compound & space group & case & functional & result \\
\hline
GaIn3Rh3 & R-3m & - & r²SCAN & electronic DOS in a window of about ±0.4 eV centered on the Fermi energy 0.484 states/eV per atom \\
GaCo2Fe & Fm-3m & gallium-site tantalum (Ta(Ga)), substituted fraction x = 1/8 & r²SCAN & substitution energy E_sub 0.19 eV \\